DFT results

Q: What does r2SCAN give for YOs2 (space group Fd-3m)?
A: The average volume per atom is 18 Å³ per atom.

Q: What does r2SCAN give for Tb11Ni4Zn9 (space group Cmmm)?
A: The average volume per atom is 21 Å³ per atom.

Q: What does r2SCAN give for LiH3As2O7 (space group C2/m)?
A: The average volume per atom is 10 Å³ per atom.

Task: estimate the r2SCAN+rVV10 result for spinel magnesium thiochromite.
Answer: average volume per atom 19 Å³ per atom